First-principles data

Tl2VBrCl5 (Imm2) by r2SCAN+U+rVV10 => electron mass parallel to the b-axis 1.6 m0, me* along a 2.6 m0, electron m* (∥ c) 42 m0
C7H14ClN10NdO6 (P-1) by r2SCAN+rVV10 => electron mass 9° off the [10−1] direction 8.5 m0, electron mass 3° off the [110] direction 19 m0, electron mass 15° off the [01−1] direction 33 m0
Cu3PSe4 (Pmn2_1) by r²SCAN => me* along a 0.11 m0, electron mass parallel to the b-axis 0.13 m0, electron m* (∥ c) 0.16 m0
AgSbS2 (Pnma) by r²SCAN => electron mass parallel to the b-axis 0.17 m0, me* along a 1.4 m0, electron m* (∥ c) 1.9 m0